Computed values

Within DFT (PBEsol), monoclinic PbAg2Te3 (#8) is found to have a computed energy gap of 0.0 eV.